Computed values

Task: estimate the DFT-PBEsol result for MnPd4In5 [P4/mmm].
Answer: enthalpy of formation -0.37 eV/atom